At the r2SCAN on r2SCAN+rVV10 geometries level, a surface Ru atom (bonded to H and 9 Ru; 1.2 Å below the adsorbate-free surface's top heavy atom) beside intact adsorbed butanal on (2×2)-O_hcp/Ru(0001) at θ_O = 0.25 (coverage 0.99 × 10¹⁴ cm⁻²) shows a ground-state partial charge on Ru from Bader analysis of 0.04 e and a Bader charge of Ru with the core hole (hole charge included) of -0.24 e.
At the r2SCAN on r2SCAN+rVV10 geometries level, a surface Ru atom (bonded to 6 Al and 4 Ru, and to N of the adsorbate; 0.1 Å above the adsorbate-free surface's top heavy atom) beside intact adsorbed pyridine on bare RuAl(110) (coverage 1.00 per nm²) shows a ground-state partial charge on Ru from Bader analysis of -1.32 e and a Bader charge of Ru with the core hole (hole charge included) of -1.22 e.